First-principles data

DD-PBE0 on HSE06 geometries run on monoclinic ZrO2 in P21/c, S on O's site, charge +1, spin 1/2, on the O site with 3 Zr at a mean 2.09 Å, about C1 symmetry, nucleus: O with 3 Zr at 2.07 to 2.25 Å and 1 S at 2.34 Å, 2.34 Å from the atom with the most spin (remark: this charge is never the stable one) finished: ¹⁷O A_iso = -51.4 MHz, axial component of the ¹⁷O hyperfine tensor, (A∥ − A_iso)/2 = -45.4 MHz, ¹⁷O nuclear quadrupole coupling e²Qq/h = -3.25 MHz, spin density integrated over the atom's Voronoi cell = 0.273 electrons
r²SCAN on HSE06 geometries run on monoclinic hafnium dioxide, (S_{O} + Nb_{Hf}) complex, charge -1, spin 1, on the O site with 3 Hf at a mean 2.08 Å, about C1 symmetry, nucleus: O with 3 Hf at 2.12 to 2.23 Å and 1 Nb at 2.24 Å, 2.24 Å from the atom with the most spin (remark: in a test radical the isotropic part was over 25% off the all-electron value) finished: ¹⁷O A_iso = -1.48 MHz, axial component of the ¹⁷O hyperfine tensor, (A∥ − A_iso)/2 = 1.47 MHz
HSE06 run on α-quartz silicon dioxide, (Cuᵢ + Ga_{Si}) complex, charge -1, spin 1/2, about C1 symmetry, nucleus: O with 1 Si at 1.60 Å, 1 Ga at 1.85 Å and 1 Cu at 1.96 Å, 1.96 Å from the atom with the most spin (remark: this charge is never the stable one) finished: ¹⁷O A_iso = -42.1 MHz, axial component of the ¹⁷O hyperfine tensor, (A∥ − A_iso)/2 = -3.76 MHz, spin density integrated over the atom's Voronoi cell = 0.025 electrons, integrated s spin density inside the atomic PAW sphere = 0.005 electrons, p-projected spin magnetization within the atom's PAW sphere = 0.015 electrons
PBEsol on HSE06 geometries run on alpha-quartz germanium oxide, Y_{Ge}, charge +2, spin 3/2, about C1 symmetry, nucleus: O with 1 Ge at 1.82 Å and 1 Y at 2.39 Å, 2.9 Å from the atom with the most spin (remark: a lower, rearranged state exists; a state with opposed spins is lower; the ground state is unsure) finished: ¹⁷O A_iso = -10.0 MHz, axial component of the ¹⁷O hyperfine tensor, (A∥ − A_iso)/2 = -32.1 MHz, ¹⁷O nuclear quadrupole coupling e²Qq/h = -8.54 MHz, spin density integrated over the atom's Voronoi cell = 0.734 electrons
DD-PBE0 on HSE06 geometries run on rutile stannic oxide, (Hᵢ + Zn_{Sn}) complex, charge 0, spin 1/2, about C1 symmetry, nucleus: O with 2 Sn at 2.15 to 2.16 Å and 1 Zn at 2.35 Å, with the most spin finished: ¹⁷O A_iso = -50.4 MHz, axial component of the ¹⁷O hyperfine tensor, (A∥ − A_iso)/2 = -134 MHz, ¹⁷O nuclear quadrupole coupling e²Qq/h = -14.1 MHz, spin density integrated over the atom's Voronoi cell = 0.924 electrons
HSE06 run on anatase titania in I4₁/amd, no. 141, Cr_{Ti}, charge +1, spin 1/2, about Cs symmetry, nucleus: O with 1 Cr at 1.90 Å and 2 Ti at 1.96 to 1.98 Å, 1.9 Å from the atom with the most spin, mean of 2 alike finished: ¹⁷O A_iso = 3.15 MHz, axial component of the ¹⁷O hyperfine tensor, (A∥ − A_iso)/2 = -5.42 MHz, ¹⁷O nuclear quadrupole coupling e²Qq/h = -3.55 MHz, asymmetry parameter of the electric-field-gradient (EFG) tensor = 0.21, spin density integrated over the atom's Voronoi cell = 0.015 electrons, p-projected spin magnetization within the atom's PAW sphere = 0.005 electrons
PBEsol on HSE06 geometries run on sapphire (aluminium oxide), Nb_{Al}, charge +1, spin 1/2, about C1 symmetry, nucleus: O with 3 Al at 1.86 to 2.03 Å and 1 Nb at 2.09 Å, 2.09 Å from the atom with the most spin finished: ¹⁷O A_iso = -2.95 MHz, axial component of the ¹⁷O hyperfine tensor, (A∥ − A_iso)/2 = -4.72 MHz, ¹⁷O nuclear quadrupole coupling e²Qq/h = 2.62 MHz, spin density integrated over the atom's Voronoi cell = 0.042 electrons
r²SCAN on HSE06 geometries run on zircon-type hafnium orthosilicate, (Si_{Hf} + N_{O}) complex, charge 0, spin 1/2, about Cs symmetry, nucleus: O with 2 Si at 1.66 to 1.80 Å and 1 Hf at 2.48 Å, 2.64 Å from the atom with the most spin, mean of 2 alike (remark: in a test radical the isotropic part was over 25% off the all-electron value) finished: ¹⁷O A_iso = -8.22 MHz, axial component of the ¹⁷O hyperfine tensor, (A∥ − A_iso)/2 = -3.83 MHz
DD-PBE0 on HSE06 geometries run on cubic yttrium(III) oxide in Ia3̄, no. 206, (Oᵢ + Hf_{Y}) complex, charge 0, spin 1/2, on the Y site with 6 O at a mean 2.28 Å, about C1 symmetry, nucleus: O with 4 Y at 2.23 to 2.32 Å, 2.82 Å from the atom with the most spin (remark: this charge is never the stable one) finished: ¹⁷O A_iso = -5.36 MHz, axial component of the ¹⁷O hyperfine tensor, (A∥ − A_iso)/2 = -4.34 MHz, ¹⁷O nuclear quadrupole coupling e²Qq/h = -0.74 MHz, spin density integrated over the atom's Voronoi cell = 0.024 electrons
PBEsol on HSE06 geometries run on B1 magnesia, Li_{Mg}, charge +1, spin 1, about Cs symmetry, nucleus: O with 6 Mg at 2.08 to 2.14 Å, 2.95 Å from the atom with the most spin, mean of 2 alike (remark: HSE06, which gave the structure, may spread the hole too far) finished: ¹⁷O A_iso = -0.59 MHz, axial component of the ¹⁷O hyperfine tensor, (A∥ − A_iso)/2 = -2.76 MHz, ¹⁷O nuclear quadrupole coupling e²Qq/h = -0.61 MHz, spin density integrated over the atom's Voronoi cell = 0.043 electrons
PBEsol on HSE06 geometries run on ordered Hf₀.₅Zr₀.₅O₂ in Pc, no. 7, (N_{O} + La_{Hf}) complex, polar orthorhombic phase, Hf and Zr in alternate (001) planes, charge +1, spin 1/2, on the O site with 2 Hf and 2 Zr at a mean 2.19 Å, about C1 symmetry, nucleus: O with 2 Hf at 2.11 to 2.25 Å and 2 Zr at 2.16 to 2.38 Å, 2.63 Å from the atom with the most spin (remark: this charge is never the stable one) finished: ¹⁷O A_iso = -2.43 MHz, axial component of the ¹⁷O hyperfine tensor, (A∥ − A_iso)/2 = -3.13 MHz, ¹⁷O nuclear quadrupole coupling e²Qq/h = 1.02 MHz, spin density integrated over the atom's Voronoi cell = 0.019 electrons
PBEsol on HSE06 geometries run on A-lanthanum(III) oxide, (Ge_{La} + F_{O}) complex, charge +1, spin 1/2, on the O site with 6 La at a mean 2.73 Å, about Cs symmetry, nucleus: O with 1 Ge at 1.93 Å and 3 La at 2.50 to 2.58 Å, 1.93 Å from the atom with the most spin, mean of 2 alike (remark: this charge is never the stable one) finished: ¹⁷O A_iso = -93.6 MHz, axial component of the ¹⁷O hyperfine tensor, (A∥ − A_iso)/2 = -18.5 MHz, ¹⁷O nuclear quadrupole coupling e²Qq/h = -4.47 MHz, spin density integrated over the atom's Voronoi cell = 0.138 electrons
HSE06 run on beta-gallia, Sr_{Ga}, charge +2, spin 3/2, on the Ga site with 6 O at a mean 2.00 Å, about Cs symmetry, nucleus: O with 3 Ga at 1.92 to 2.07 Å, 5.18 Å from the atom with the most spin (remark: a lower, rearranged state exists; a state with opposed spins is lower; the ground state is unsure) finished: ¹⁷O A_iso = -27.9 MHz, axial component of the ¹⁷O hyperfine tensor, (A∥ − A_iso)/2 = -23.4 MHz, ¹⁷O nuclear quadrupole coupling e²Qq/h = -3.22 MHz, asymmetry parameter of the electric-field-gradient (EFG) tensor = 0.19, spin density integrated over the atom's Voronoi cell = 0.431 electrons, integrated s spin density inside the atomic PAW sphere = 0.013 electrons
PBEsol on HSE06 geometries run on wurtzite zinc(II) oxide, Rh_{Zn}, charge +2, spin 1/2, about Cs symmetry, nucleus: O with 1 Rh at 1.89 Å and 3 Zn at 2.06 to 2.11 Å, 1.89 Å from the atom with the most spin finished: ¹⁷O A_iso = -6.32 MHz, axial component of the ¹⁷O hyperfine tensor, (A∥ − A_iso)/2 = -15.1 MHz, ¹⁷O nuclear quadrupole coupling e²Qq/h = -7.03 MHz, spin density integrated over the atom's Voronoi cell = 0.090 electrons
r²SCAN on HSE06 geometries run on tetragonal strontium titanium oxide in I4/mcm, no. 140, Re_{Ti}, charge +2, spin 1/2, about C1 symmetry, nucleus: O with 1 Re at 1.91 Å, 1 Ti at 2.09 Å and 2 Sr at 2.73 Å, 1.91 Å from the atom with the most spin, mean of 2 alike (remark: some of the distortion may be the host's own; in a test radical the isotropic part was over 25% off the all-electron value) finished: ¹⁷O A_iso = -8.92 MHz, axial component of the ¹⁷O hyperfine tensor, (A∥ − A_iso)/2 = -12.1 MHz